Computed values

Task: estimate the r2SCAN result for the (100) surface of MgLaCuGa$_2$ in I$\bar{4}$m2, no. 119 (6.4 Å slab).
Answer: density of electronic states g(E) within roughly 0.2 eV on either side of the Fermi level 0.655 states/eV per atom

Q: What does PBEsol give for a neutral vacancy on the F sublattice (site 1 of 3) in Mn$_3$ZnF$_8$ in C222, no. 21 (36-atom simulation cell) (remark: not the ground state; doubtful)?
A: The theoretical widest DOS gap near the Fermi level E$_F$ is 0.762 eV.

Q: What does r2SCAN+SOC give for WMo$_2$C$_3$ in P$\bar{6}$2m, no. 189?
A: The density of electronic states g(E) within roughly 0.4 eV on either side of the Fermi level is 0.196 states/eV per atom.

Task: estimate the rev-vdW-DF2 result for the (010) surface of TiAl$_5$ in C2/m, no. 12 (8.5 Å slab) (remark: doubtful: it includes the strain energy of another functional's geometry).
Answer: γ$_{surf}$ 1.0 J m-2

Q: What does HISS+SOC give for a thin film exposing the (010) face of LaYIrGa (thickness ≈ 10 Å, indices referred to the ordered cell, Al substituted for the outermost Ga)?
A: The E$_{vac}$ − E$_F$ is 2.9 eV.

Q: What does PBEsol+D3(BJ) give for the (110) surface of ordered Hg$_{0.5}$Zn$_{0.5}$O in I$\bar{4}$2d, no. 122 (7.0 Å slab)?
A: The valence band maximum below the vacuum level is 5.8 eV.

Task: estimate the HSE06 result for Mg$_2$Ag$_2$Ga$_2$Se$_5$I in P1, no. 1 (near pair).
Answer: theoretical widest DOS gap near the Fermi level E$_F$ 0.956 eV and theoretical electronic gap between occupied and empty levels 0.956 eV

Q: What does PBEsol give for a neutral Zr-on-Zn antisite in Zr2RuZn3 in R-3m (24-atom cell)?
A: The density of electronic states g(E) within roughly 0.4 eV on either side of the Fermi level is 0.834 states/eV per atom.

Q: What does HSE06 give for a Ni atom occupying a Co lattice site (next to 2 B) in Co$_{21}$Ga$_2$B$_6$ in Fm$\bar{3}$m, no. 225 (1/21 substitution) (remark: doubtful: the cells may be in different spin or electronic states, so their differences needn't come from the stated change)?
A: The density of electronic states g(E) within roughly 0.4 eV on either side of the Fermi level is 0.211 states/eV per atom, the spin polarization near the Fermi level is -19.95 %, the cell spin magnetic moment is 34.12 μB and the maximum local spin moment is 2.185 μB.

Q: What does HSE12s give for the (11$\bar{2}$0) surface of RbBrF$_2$ in R$\bar{3}$m, no. 166 (6.8 Å slab)?
A: The theoretical smallest valence-to-conduction band gap at the same k-point is 4.890 eV.

Task: estimate the HSE06 result for the (100) surface of TiCuGeSi in P4/nmm (3.6 Å film).
Answer: theoretical energy gap 0.0 eV

Q: What does PBEsol give for the (001) surface of GdBiO4 in P21/c (3.9 Å film)?
A: The valence band maximum below the vacuum level is 6.3 eV.

Task: estimate the HSEsol result for the (0001) surface of HfGe2 in P6222 (16.3 Å film) (remark: doubtful).
Answer: density of electronic states g(E) within roughly 0.2 eV on either side of the Fermi level 0.379 states/eV per atom

Task: estimate the LDA result for a neutral vacancy on the In sublattice (site 1 of 5) in In$_5$N$_2$As$_2$Sb in Cm, no. 8 (30-atom simulation cell, with respect to the elemental phases) (remark: doubtful: it includes the strain energy of another functional's geometry).
Answer: formation enthalpy 2.8 eV

Q: What does PBEsol give for a neutral N interstitial in YWN3 in Pmc21 (30-atom cell)?
A: The cell spin magnetic moment is 1 μB and the maximum local spin moment is 0.209 μB.

Task: estimate the HSE06 result for a neutral vacancy on the O sublattice (site 1 of 7) in Ba$_2$Zr$_6$O$_{13}$ in C2/m, no. 12 (42-atom simulation cell).
Answer: density of electronic states g(E) within roughly 0.4 eV on either side of the Fermi level 0.083 states/eV per atom

Task: estimate the r2SCAN+rVV10 result for the (11$\bar{2}$0) surface of Ta$_2$NbVN$_4$ in P$\bar{6}$m2, no. 187 (5.8 Å slab).
Answer: maximum local spin moment 1.120 μB

Task: estimate the r2SCAN+rVV10 result for a Sb atom occupying a Sn lattice site in SrIrZnSn in R3m, no. 160 (1/8 substitution) (remark: doubtful).
Answer: substitution energy -0.3 eV

Q: What does r2SCAN give for a sheet of Hf2Zr3Se4Te6 in Cm (2 layers)?
A: The E$_{vac}$ − E$_F$ is 5.0 eV.

Task: estimate the r2SCAN result for the (110) surface of Fr4HfTe4 in I-42m (5.5 Å film).
Answer: electron affinity 1.7 eV

Q: What does PBEsol give for MnGaAl in Amm2, no. 38?
A: The density of electronic states g(E) within roughly 0.4 eV on either side of the Fermi level is 0.558 states/eV per atom, the spin polarization near the Fermi level is -0.36 %, the Voigt–Reuss–Hill shear modulus is 76.44 GPa, the modulus of elasticity (Hill average) is 187.1 GPa, the maximum local spin moment is 1.396 μB and the Poisson's ratio (Hill) is 0.224.

Task: estimate the HISS result for a nanosheet of ordered In$_{0.25}$Ga$_{0.75}$Te$_{0.25}$Se$_{0.75}$ in Cm, no. 8 (layer count 2).
Answer: theoretical smallest valence-to-conduction band gap at the same k-point 2.017 eV and m$_h$* (harmonic average over directions) 0.244 m_e

Q: What does r2SCAN+SOC give for the (11-20) surface of BaGeAs in P-6m2 (13.7 Å film)?
A: The E$_{vac}$ − E$_F$ is 3.3 eV.

Q: What does HSE06 give for FePtCu2 in I-4m2?
A: The net magnetization is 0.9 μ_B/atom.